DFT results

Compound; Space group; Theory; Remark; Formation energy per atom [eV per atom]
tetragonal MgAg2SnS4; I-42m, tetragonal; TPSS; doubtful: it includes the strain energy of another functional's geometry; -0.52